When In2ZrBr6 [P2_1/c, #14] is calculated with r²SCAN+rVV10, the reaction energy for loss of bromine as a solid is 1.62 eV/atom and the mass fraction released as Br in the first step is 30.0 %.